[r²SCAN] zinc-blende CdSe (F-43m), +3% uniaxial strain along [110], other dimensions held: theoretical E_g^dir = 0.920 eV [measured: unstrained CdSe (zincblende, F-43m): band gap 1.67 eV]
[LDA] ZrOTe (P4/nmm): theoretical E_g^dir = 0.721 eV
[PBEsol+D3] BeZnGe2As4 (I-4): theoretical E_g^dir = 0.710 eV
[r2SCAN0] Al3NPAs (Imm2): theoretical E_g^dir = 2.147 eV